{"formula": "V11S21", "sg": "R-3", "xc": "HSE", "theoretical energy band gap [eV]": 0.5}